Computed values

rev-vdW-DF2 run on Mo(cyclo[CCHCHCHCHCH]) adsorbed on Mo(110) finished: minimum Mo(ads)-Mo(surf) bond distance = 2.44 Å, shortest C–Mo bond length between adsorbate and surface = 2.16 Å, Mo–C bond length in the adsorbate = 2.13 Å, largest C-C bond length inside the adsorbate = 1.47 Å
rev-vdW-DF2 run on MoO(NH2)(OH) adsorbed on Mo/N-terminated β-Mo2N(001) finished: minimum Mo(ads)-Mo(surf) bond distance = 2.61 Å, shortest N–Mo bond length between adsorbate and surface = 2.18 Å, shortest O–Mo bond length between adsorbate and surface = 2.04 Å, Mo–N bond length in the adsorbate = 2.15 Å, longest intra-adsorbate N-H bond length = 1.03 Å, longest intra-adsorbate Mo-O bond length = 2.08 Å